1. La3Rh4Sn2 (C2/m, No. 12): r²SCAN unscreened Drude plasma frequency ħω_p 3.20 eV, lowest principal unscreened plasma frequency 2.15 eV, lowest plasmon energy ħω_pl 11.81 eV, solar absorptance at zero transmittance 45 %, daylight transmittance of a 10 nm film 25 %, hyperbolic bandwidth 0.00 eV
2. SrIrInSn (R3m, No. 160): r²SCAN unscreened Drude plasma frequency ħω_p 4.80 eV, lowest principal unscreened plasma frequency 4.03 eV, lowest plasmon energy ħω_pl 11.95 eV, plasmonic FOM (−Re ε/Im ε) at 633 nm 0.24, solar absorptance at zero transmittance 45 %, daylight transmittance of a 10 nm film 37 %
3. hexagonal NiTe: r²SCAN unscreened Drude plasma frequency ħω_p 4.81 eV, lowest principal unscreened plasma frequency 4.72 eV, lowest plasmon energy ħω_pl 19.42 eV, plasmonic FOM (−Re ε/Im ε) at 633 nm 0.78, solar absorptance at zero transmittance 35 %, daylight transmittance of a 10 nm film 38 %
4. V5Si2P (I4/mcm, No. 140): r²SCAN unscreened Drude plasma frequency ħω_p 3.90 eV, lowest plasmon energy ħω_pl 21.06 eV, solar absorptance at zero transmittance 41 %, daylight transmittance of a 10 nm film 22 %, hyperbolic bandwidth 0.00 eV, mean interband ε″ (800–2500 nm) 39
5. Sm2Tl (Pmmn, No. 59): r²SCAN unscreened Drude plasma frequency ħω_p 1.96 eV, lowest principal unscreened plasma frequency 1.86 eV, lowest plasmon energy ħω_pl 11.70 eV, solar absorptance at zero transmittance 47 %, daylight transmittance of a 10 nm film 26 %, hyperbolic bandwidth 0.00 eV
6. Ti3RhAl2C (Fd-3m, No. 227): r²SCAN unscreened Drude plasma frequency ħω_p 1.63 eV, lowest plasmon energy ħω_pl 18.48 eV, solar absorptance at zero transmittance 45 %, daylight transmittance of a 10 nm film 28 %, mean interband ε″ (800–2500 nm) 42
7. Y4GaSe2S (P2/m, No. 10): r²SCAN unscreened Drude plasma frequency ħω_p 3.61 eV, lowest principal unscreened plasma frequency 3.33 eV, lowest plasmon energy ħω_pl 14.57 eV, solar absorptance at zero transmittance 57 %, daylight transmittance of a 10 nm film 50 %, hyperbolic bandwidth 0.00 eV
8. AlZr4N3 (P63/mmc, No. 194): r²SCAN unscreened Drude plasma frequency ħω_p 2.58 eV, lowest plasmon energy ħω_pl 15.16 eV, plasmonic FOM (−Re ε/Im ε) at 633 nm 0.19, solar absorptance at zero transmittance 37 %, daylight transmittance of a 10 nm film 20 %, hyperbolic bandwidth 0.00 eV